DFT results

zinc(II) sulfate (Cmcm, orthorhombic) | Boltzmann equation in the hybrid HSE06 | share of the lattice thermal conductivity that is tunnelling between modes in HSE06 at 300 K 19.2 % | ratio of the best direction's lattice thermal conductivity to the worst's at 300 K by the Boltzmann equation in HSE06 1.39 | lattice thermal conductivity in its worst direction at 300 K by the Boltzmann equation in HSE06 1.57 W/(m K) | mean width of the phonons, as a share of their frequency, in HSE06 at 300 K 6.2 % | mean lattice thermal conductivity at 300 K by the Boltzmann equation in HSE06 1.85 W/(m K)
PbGa4O8 (C2/m) | Boltzmann equation in the hybrid HSE06 | share of the lattice thermal conductivity that is tunnelling between modes in HSE06 at 300 K 4.14 % | ratio of the best direction's lattice thermal conductivity to the worst's at 300 K by the Boltzmann equation in HSE06 2.19 | lattice thermal conductivity in its worst direction at 300 K by the Boltzmann equation in HSE06 5.76 W/(m K) | mean width of the phonons, as a share of their frequency, in HSE06 at 300 K 1.8 % | mean lattice thermal conductivity at 300 K by the Boltzmann equation in HSE06 8.84 W/(m K)